H interstitial near the GeO2–Ge(110) interface (2.4 Å into Ge from interface 2, 2 Ge bonds at q = +1, 1 Ge bonds at q = -1) was studied in TASK (remark: one site in one model; shallow levels aren't counted), where its stable charge state q for EF = EV (Ge) equals 1 e and its q(EF = EC), Ge equals -1 e.
interstitial H near the interface of Al2O3 on Ge(001) (2.2 Å into the amorphous Al2O3 from interface 2, the lower (001) face of Ge against Al2O3, bonded to 1 O at charge +1, bonded to 1 O at charge -1) was studied in TASK (remark: one site in one model; shallow levels aren't counted; the H stays a proton, with its electrons on the stack's own atoms), where its stable charge state q for EF = EV (Ge) equals 1 e and its q(EF = EC), Ge equals -1 e.